{"compound": "single Ca atom on free-standing monolayer 1H-WSe2 with a single W vacancy", "system": "adatom arriving from the upper side, at its relaxed position, 80-atom periodic layer", "method": "HSE06+rVV10 on r2SCAN+rVV10 geometries", "HOMO level, with the atom-side vacuum level as zero [eV]": -4.45, "LUMO level, with the atom-side vacuum level as zero [eV]": -3.70}